{"compound": "NbWO4", "space_group": "Cmmm, No. 65", "method": "rSCAN", "remark": "doubtful: the average over energy may be far from the value at the Fermi level itself, and can even change the other way", "electronic DOS in a window of about ±0.2 eV centered on the Fermi energy [states/eV per atom]": 0.482}
{"compound": "NaLiO", "space_group": "F-43m, No. 216", "method": "PBE0@PBE", "computed Eg (direct) [eV]": 5.132}